Rb3As2I9 [#164] was studied in r2SCAN+rVV10, where its energy of formation equals -0.86 eV per atom.